First-principles data

HISS run on hydrogen interstitial near the heterointerface of an amorphous Al₂O₃ film on amorphous InGaZn₄O₇, 1.7 Å from interface 2 in a-InGaZn₄O₇, bonded to 1 O for q = +1 and to 2 Zn for q = -1, E_F at the VBM of a-InGaZn₄O₇, relative to H₂ molecules (remark: one site in one model; its depth differs with its charge; not checked against measurements) finished: formation energy of the defect with charge q = +1 = -3.49 eV
r2SCAN+rVV10 run on OH-terminated amorphous HfO₂ (6.7 OH nm⁻²), reaction APTES → Si(OEt)2(C3H8N)* + OEt* (with further changes of bonds; APTES = (3-aminopropyl)triethoxysilane), 1.19 nm² supercell (remark: not checked against measurements; one patch of a glass that a learned potential made; other bonds change too) finished: ΔE_rxn (separated reactants → adsorbed products) = -2.56 eV
HISS run on monoclinic ZrO2 (P21/c), interstitial H, net spin 1 μB at charge 0 and 0 μB at charge -1, in a metastable form at charge -1 (remark: one charge is never the lowest (negative U); a lower electronic state was found; such barriers missed their lab check, and real ones can be far lower) finished: classical electron capture barrier at charge 0 from the configuration coordinate diagram = 0.14 eV, Marcus electron-capture barrier, q = 0 = 0.14 eV
harmonic transition-state theory on rev-vdW-DF2 run on the reaction CH3C(O)CHCHCHC* → CH3C(O)CHCCHC* + H* on Ru(0001) (remark: this method missed its lab check on barriers) finished: base-10 logarithm of the forward reaction rate constant in s⁻¹ at 200 °C = 11.3, base-10 logarithm of the forward reaction rate constant in s⁻¹ at 300 °C = 11.7, base-10 logarithm of the forward reaction rate constant in s⁻¹ at 400 °C = 12.0, log10 of the reverse rate coefficient in s⁻¹ per surface site at 300 °C, for unit coverages of the reacting species = 8.0